formula	case	functional	result
gas-phase conversion of Pt(CH3O)Cl(CO)2 to Pt(CH3O)2(CO)2 via protonolysis by CH3OH with release of HCl	-	ωB97X-D3(BJ)	d(Pt-Cl) for the reacting bond of reactant 1 2.29 Å; Mayer bond order of the reacting Pt-Cl bond in the first reactant 0.80; Hirshfeld charge of Pt in the first reactant 0.37 e; separation between the H and O atoms of the second reactant's reacting bond 0.96 Å; Mayer bond order in reactant 2 of the H–O bond involved in the reaction 0.98
the reactant complex of the gas-phase ligand exchange PtCl2(CO)2 + Ga(CH3)3 → Pt(CH3)Cl(CO)2 + Ga(CH3)2Cl	singlet	ωB97X-D3(BJ)	distance between the Pt and Cl atoms whose bond is broken in the reaction 2.30 Å; Pt–Cl Mayer BO (bond cleaved in the reaction) 0.70; distance between the Ga and C atoms whose bond is broken in the reaction 1.98 Å; Ga–C Mayer BO (bond cleaved in the reaction) 1.00; r(Pt–C) for the bond made in the reaction 3.38 Å; Mayer bond order of the new Pt–C bond made by the reaction 0.05